compound  space group  case  theory  remark  mean NN distance [angstrom]  vertical distance between the film's topmost and bottommost nuclei [angstrom]  minimum interatomic distance [angstrom]
tetragonal NaFeAs(100) surface  No. 129  9.7 Å slab  PBEsol  doubtful  2.499  8.580  2.250